## Co₂Ru in P3̄m1
DFT (PBEsol) results
remark: not the ground state
Drude plasma frequency for light polarized along c: 6.618 eV
direction-averaged ρλ: 4.277 10⁻¹⁶ Ω m²
ρλ perpendicular to the c-axis: 3.966 10⁻¹⁶ Ω m²
ρ0λ along c: 5.074 10⁻¹⁶ Ω m²

## CrHfN₃Nb in I4mm
DFT (PBE) results
remark: doubtful
Drude plasma frequency for light polarized along c: 2.148 eV
ρ0λ along c: 48.62 10⁻¹⁶ Ω m²

## CoCu in P3̄m1
DFT (PBE) results
Drude plasma frequency for light polarized along c: 5.835 eV
direction-averaged ρλ: 8.043 10⁻¹⁶ Ω m²
ρλ perpendicular to the c-axis: 7.171 10⁻¹⁶ Ω m²
ρ0λ along c: 10.63 10⁻¹⁶ Ω m²

## L10 FePt in P4/mmm, at a pressure of 20 GPa
DFT (PBE) results
Drude plasma frequency for light polarized along c: 6.197 eV
direction-averaged ρλ: 7.579 10⁻¹⁶ Ω m²
ρλ perpendicular to the c-axis: 6.742 10⁻¹⁶ Ω m²
ρ0λ along c: 10.08 10⁻¹⁶ Ω m²

## CuNi₂Pt in P6̄m2
DFT (PBE) results
Drude plasma frequency for light polarized along c: 4.642 eV
direction-averaged ρλ: 7.258 10⁻¹⁶ Ω m²
ρλ perpendicular to the c-axis: 6.399 10⁻¹⁶ Ω m²
ρ0λ along c: 9.921 10⁻¹⁶ Ω m²

## Co₂InNi in I4/mmm
DFT (PBEsol) results
Drude plasma frequency for light polarized along c: 5.775 eV
direction-averaged ρλ: 7.632 10⁻¹⁶ Ω m²
ρλ perpendicular to the c-axis: 7.167 10⁻¹⁶ Ω m²
ρ0λ along c: 8.770 10⁻¹⁶ Ω m²

## CoRhNiAl3 in P4mm, on the lattice of IrRhNiAl3
DFT (PBEsol) results
remark: doubtful
Drude plasma frequency for light polarized along c: 4.315 eV

## VNb2CN2 in P-6m2
DFT (PBEsol) results
remark: doubtful
Drude plasma frequency for light polarized along c: 1.712 eV